* α-cristobalite SiO2(101) with a single-silanol density of 4.9 nm⁻², band of the bend of OH bonded to Ga (2 modes per cell) at the reacting site before the step Ga-O-H* + HfCl4 → Ga-O-HfCl3* + HCl (earlier: GaMe3 binds at O-H and loses Me as CH4, then H2O replaces the grafted group's Me with OH, releasing CH4 (twice)), slab model with a cell area of 1.6 nm²: GGA-PBEsol (remark: not checked against measurements; another conformer than in r2SCAN+rVV10) infrared intensity per cell for polarization perpendicular to the surface 4.3 km/mol